Simulation summary

| Compound | Case | Theory | Remark | Axial ⁴⁷Ti hyperfine coupling b (A∥ = a + 2b) [MHz] |
|---|---|---|---|---|
| 4H-SiC | Ti at an interstitial site, 4H polytype, charge +2, spin 1, about C3v symmetry, nucleus: Ti with 6 C at 2.09 to 2.34 Å and 6 Si at 2.22 to 2.53 Å, part of the defect and with the most spin | HSE06 | transition-metal guests' couplings missed their lab check; the orbital term is left out, and may be large | 3.53 |